Calculated properties

[optB88-vdW] Ga2TeSe (P-3m1), -3.6% uniaxial strain along [0001]: energy relative to the unstrained cell = 4.114 meV/atom, uniaxial stress, positive in tension = -1.340 GPa